Q: What does HSE06 give for CaLaFeSnO6 [Pc, #7]?
A: The calculated direct gap Eg^dir is 3.54 eV.

Q: What does HSE06 give for ScInTe3 [R3m]?
A: The calculated direct gap Eg^dir is 1.39 eV and the calculated band gap with SOC is 0.90 eV.

Q: What does HSE06 give for KGa2PS6 [P1]?
A: The calculated direct gap Eg^dir is 4.13 eV, the calculated band gap with SOC is 4.02 eV, the crystal density is 2.76 g/cm^3 and the E_compound − E_competing phases is 9 meV per atom.

Task: estimate the r2SCAN result for Ag9Ge2O8(NO3) [P1, #1].
Answer: calculated direct gap Eg^dir 0.47 eV